[r²SCAN] FeMnPt6 [#139]: DOS within ~0.4 eV of EF = 0.735 states/eV per atom, maximum site-projected spin moment = 4.059 Bohr magnetons
[PET-OMat-S (machine-learned potential)] HfNi6Zr [#187], -1.5% biaxial strain in the (10-10) plane: V/N = 12.7 Å³ per atom
[PET-OMat-S (machine-learned potential)] CoGePdSi [#6]: Voigt–Reuss–Hill shear modulus = 61.27 GPa, VRH-averaged elastic modulus E = 162.1 GPa, νH = 0.323, polycrystalline longitudinal sound velocity = 5.479 km/s, polycrystalline transverse sound velocity = 2.804 km/s, ΘD (elastic) = 386.4 K
[GGA-PBE] Al6As6InP [#44]: hole effective mass (harmonic mean over directions) = 0.251 m_0
[LDA] platinum disulfide [#164], -1.6% uniaxial strain along [1-100]: theoretical band-gap energy = 0.00 eV; vs measured: unstrained PtS2 (P-3m1): band gap = 0.95 eV
[GGA-PBEsol] Mo2W [#69], +2% uniaxial strain along [001], other dimensions held: mean nearest-neighbour distance = 2.718 Å, minimum first-shell distance around W = 2.718 Å, distance from tungsten to the furthest atom in its first coordination sphere = 2.760 Å
[LDA] In4O10SiSn [#38]: ΔHf = -1.94 eV atom⁻¹
[GGA-PBE] K2YCuI6 [Fm-3m]: ΔHf = -1.23 eV atom⁻¹